crystal; space group; system; method; remark; nitrogen–nitrogen bond distance in the defect centre [Å]; net μ_spin [μ_B]
InGaZnO4; P2/m; N on O's site next to N on O's site, Ga and Zn ordered in rows, charge +1, Ci but nearly C2h symmetry; r2SCAN; the defect has a further local mode, which wasn't calculated; 1.416; 1